RPBE//rev-vdW-DF2 gives SiCl3I on the Ni/Si-terminated (111) surface of NiSi (remark: the same calculation in rev-vdW-DF2 missed its lab check) a surface binding energy of the adsorbate, Eb (negative if bound) of 0.23 eV and a formation energy referenced to gas-phase HCl, SiH4, HI and H2 of -2.39 eV.